Computed values

With HISS, we obtain for V_O with added N near the a-ZrO2/a-Al2O3 interface (within non-crystalline Al2O3, 0.1 Å from interface no. 1) (remark: one site in one model; a nearby site is lower; a lower state of another sort isn't counted; includes a wider rearrangement of the stack; an unsure charge correction; the same calculation in HSE06 missed its lab check) a +4/+2 trap level above the valence band edge of amorphous ZrO2 of 1.63 eV.